Computed values

ZrO<sub>2</sub>(-111) (monoclinic), hydroxylated, 4.5 bridging OH·nm⁻², ordered monolayer of the silanetriol C4H12O3Si (O-H* + R-Si(OH)3 → O-Si(OH)2R* + H2O, R = butyl), molecular coverage 4.51 nm⁻², 2 per periodic cell
functional: rev-vdW-DF2
remark: this kind of calculation missed its lab check; such tilts were far too large; the silanes aren't cross-linked; includes a rearrangement of the surface
mean tilt of the tails from the surface normal: 20 degrees

bare rutile GeO2(110), ordered monolayer of the phosphonic acid C10H6F17O3P (R-PO(OH)2 → RPO3H* + H*, R = 1H,1H,2H,2H-perfluorodecyl, H* on a surface anion), 2.24 molecules per nm², 2 per cell
functional: rev-vdW-DF2
remark: this kind of calculation missed its lab check; sensitive to the slab's thickness; such tilts were far too large; protons moved, so the layer isn't quite the equation's product
mean tilt of the tails from the surface normal: 53.5 degrees

clean rutile SnO<sub>2</sub>(110), ordered monolayer of the thiol C6HF5S (R-SH → RS* + H*, R = pentafluorophenyl, H* on a surface anion), molecular coverage 1.86 nm⁻², 2 per periodic cell
functional: rev-vdW-DF2
remark: this kind of calculation missed its lab check; sensitive to the slab's thickness; such tilts were far too large
mean tilt of the tails from the surface normal: 66 degrees

bare β-Ga2O3(010), ordered monolayer of the thiol C12H26S (R-SH → RS* + H*, R = dodecyl, H* on a surface anion), 4.37 molecules per nm², 3 per cell
functional: rev-vdW-DF2
remark: this kind of calculation missed its lab check; such tilts were far too large; includes a rearrangement of the surface
mean tilt of the tails from the surface normal: 38.7 degrees

bare tetragonal SrTiO3(001), TiO2-ended, ordered monolayer of the thiol C12H26S (R-SH → RS* + H*, R = dodecyl, H* on a surface anion), 4.95 molecules per nm², 3 per cell
functional: rev-vdW-DF2
remark: this kind of calculation missed its lab check; such tilts were far too large; protons moved, so the layer isn't quite the equation's product
mean tilt of the tails from the surface normal: 31.7 degrees